DFT results

formula, space group, case, functional, remark, result
MnPd5Bi, P4/mmm, spins up-up-down, optB86b-vdW, -, net moment 0.21 μB/atom
Al1 Cu4 Mg3, I4/mmm, -, r2SCAN+SOC, -, energy of formation -0.13 eV/atom
Hf2Cu2GeSiSb2, P-4m2, -, PET-OMat-S (machine-learned potential), -, lowest optical phonon at the zone centre (negative if imaginary) 58.13 cm⁻¹
Ag1 Au1 Hf2, Pmma, -, DFT-PBEsol, -, density of states within about 0.2 eV of the Fermi level 0.503 states/eV per atom
CaPtO3, Cmcm, +1.5% shear strain between [100] and [010], HSE12, -, calculated band gap 3.56 eV
InBiTe, Pnma, -, M06-2X, doubtful, calculated band gap 2.77 eV
Fe1 Pt4 Zn1, P4/mmm, -, DFT (r2SCAN), -, bulk modulus 225 GPa
C3 Si2, C2/m, +2% uniaxial strain parallel to [100], Tersoff (force field), doubtful: it relaxed to a cell whose proportions differ from the given one's by over 8%, "energy relative to the unstrained cell 6.958 meV/atom; uniaxial stress, positive in tension 9.607 GPa"